At the PBEsol on HSE06 geometries level, N-site C complexed with N-site C in h-BN (at the measured lattice, charge +1, spin 1/2, about C2v symmetry, nucleus: B with 3 N at 1.44 Å, 3.9 Å from the atom with the most spin) shows an isotropic ¹¹B hyperfine coupling a of -3.61 MHz, an axial ¹¹B hyperfine coupling b (A∥ = a + 2b) of 0.70 MHz, a quadrupole coupling eQVzz/h of ¹¹B of 3.51 MHz and a net spin on the atom (in its Voronoi cell) of 0.000 electrons.